[DFT-r2SCAN] trigonal Y₂LaS₃ in P3̄m1: field gradient Vzz (La) = -4.00 ×10²¹ V/m², field gradient's asymmetry (La) = 0.00, quadrupole coupling size (La) = 19.9 MHz, highest NQR line (La) = 4.27 MHz, field gradient Vzz (Y) = 0.26 ×10²¹ V/m², field gradient's asymmetry (Y) = 0.00